Calculated properties

* the gas-phase reaction ZrH(NMe2)3 → ZrH(NMe2)2 + NMe2: CCSD(T)//PBE0-D3(BJ) (remark: not checked against measurements) ΔH_diss(298 K) of the bond 392.1 kJ/mol
* gas-phase reaction NbBr2 → NbBr + Br: PBE0-D3(BJ) (remark: not checked against measurements) ΔH_diss(298 K) of the bond 417.6 kJ/mol, molar reaction entropy Δ_rS_m at 298 K and 1 bar 117 J/(mol K)
* gas-phase reaction Ti(NMe2)4(NH3) → Ti(NMe2)4 + NH3: ωB97M(2)//PBE0-D3(BJ) (remark: not checked against measurements; a ligand is only loosely held) ΔH_diss(298 K) of the bond 12.7 kJ/mol
* gas-phase reaction InHF2 → InF2 + H: CCSD(T)//PBE0-D3(BJ) (remark: not checked against measurements) ΔH_diss(298 K) of the bond 291.2 kJ/mol